Computed values

Q: What does RPBE//r2SCAN+rVV10 give for the etch step (*Si)2(*SiH)SiF + HF(g) + H2O(g) → (*Si)(*SiH)SiF2 + *SiH + H2O(g) (HF breaking the Si-Si back bond, with H2O as the proton's relay; biaxially strained by +2%) on dimerized Si(100)-(2×1) with one terminal Si-H bond per dimer atom (1.23 nm² cell) (remark: r2SCAN+rVV10 missed its lab check on barriers; a higher saddle may lie on the way; the saddle covers only part of the step)?
A: The ΔE‡ relative to the adsorbed reactants is 1.53 eV, the transition-state energy minus the sum of the isolated reactant energies is 1.19 eV and the reverse barrier from the adsorbed products is 1.57 eV.

Task: estimate the optB88-vdW//r2SCAN+rVV10 result for the reaction C6H15OSi* + H* → C6H16OSi at a full inhibitor layer of (tert-butyl)(dimethylamino)dimethylsilane (bound by SiMe2(tBu)(NMe2) + H* → SiC6H15* + C2H7N; 2.1 per nm²) on amorphous SiO2 with 4.1 OH/nm² (1.45 nm² cell) (remark: r2SCAN+rVV10 missed its lab check on layers' densities and losses; one patch of a glass that a learned potential made; the products lie above the transition state; the slab has a lower form).
Answer: Ea 1.28 eV